harmonic transition-state theory on rev-vdW-DF2 predicts that CH$_3$CCCCH$_2$* ⟶ CH$_3$CC* + CH$_2$C* on Al/Rh-terminated RhAl(110) with an AlCl areal density of 4.9 per nm² (1.01 nm² cell) (remark: this method missed its lab check on clean surfaces' barriers; an adsorbed state may be short-lived) has a log10 of the forward rate constant in s⁻¹ (200 °C) of 1.5, a log10 of the forward rate constant in s⁻¹ (300 °C) of 3.8 and a log10 of the forward rate constant in s⁻¹ (400 °C) of 5.4.